1. aqueous-phase [Zr(C3H2O4)(OH)2(H2O)3], distorted pentagonal bipyramidal, singlet, ligand bound by 2 carboxyl O; ligand, in any protonation state: malonate: B3LYP-D4/C-PCM with no outer waters r(Zr–O_carboxyl) 2.151 Å, length of the shortest Zr–OH bond 1.988 Å, Zr–OH bond length (max) 2.038 Å, minimum Zr–O(H2O) bond distance 2.312 Å, max. zirconium–water bond length r(Zr–O_w) 2.360 Å